Computed values

We ran ωB97M-V//ωB97X-D3(BJ) on gaseous Co(CO)(NO)(PMe3) (name: carbonyl(nitrosyl)(trimethylphosphine)cobalt) (remark: spin-contaminated) and found that its contribution of cobalt 3d atomic orbitals to the molecular orbital holding the excess electron in the relaxed anion is 87 %, its contribution of cobalt 4s atomic orbitals to the molecular orbital holding the excess electron in the relaxed anion is 10 % and its rms radius of the added electron's orbital at the anion equilibrium geometry is 1.0 Å.